- BaBAsS$_4$ [Pnma, No. 62]: r2SCAN+rVV10 single-axis rms displacement u$_{rms}$ (Ba, 0 K) 0.043 Å, single-axis rms displacement u$_{rms}$ (B, 0 K) 0.062 Å, single-axis rms displacement u$_{rms}$ (As, 0 K) 0.047 Å, single-axis rms displacement u$_{rms}$ (S, 0 K) 0.059 Å
- CaGa$_2$P$_2$ [P6$_3$/mmc, No. 194]: r²SCAN single-axis rms displacement u$_{rms}$ (Ca, 0 K) 0.051 Å, single-axis rms displacement u$_{rms}$ (Ga, 0 K) 0.043 Å, single-axis rms displacement u$_{rms}$ (P, 0 K) 0.049 Å
- Hf$_2$S [P6$_3$/mmc, No. 194]: r²SCAN single-axis rms displacement u$_{rms}$ (Hf, 0 K) 0.029 Å, single-axis rms displacement u$_{rms}$ (S, 0 K) 0.044 Å
- NdZn$_5$ [P6/mmm, No. 191]: r²SCAN single-axis rms displacement u$_{rms}$ (Nd, 0 K) 0.037 Å, single-axis rms displacement u$_{rms}$ (Zn, 0 K) 0.047 Å
- D022 Pd$_3$In: r²SCAN single-axis rms displacement u$_{rms}$ (Pd, 0 K) 0.038 Å, single-axis rms displacement u$_{rms}$ (In, 0 K) 0.037 Å
- BaHo$_2$PdO$_5$ [P4/mbm, No. 127]: r²SCAN single-axis rms displacement u$_{rms}$ (Ba, 0 K) 0.036 Å, single-axis rms displacement u$_{rms}$ (Ho, 0 K) 0.030 Å, single-axis rms displacement u$_{rms}$ (Pd, 0 K) 0.031 Å, single-axis rms displacement u$_{rms}$ (O, 0 K) 0.059 Å
- L12 Pt3Zn [Pm-3m]: r²SCAN single-axis rms displacement u$_{rms}$ (Pt, 0 K) 0.031 Å, single-axis rms displacement u$_{rms}$ (Zn, 0 K) 0.044 Å
- LaMgCuP$_2$ [P3m1, No. 156]: r²SCAN single-axis rms displacement u$_{rms}$ (La, 0 K) 0.035 Å, single-axis rms displacement u$_{rms}$ (Mg, 0 K) 0.056 Å, single-axis rms displacement u$_{rms}$ (Cu, 0 K) 0.054 Å, single-axis rms displacement u$_{rms}$ (P, 0 K) 0.050 Å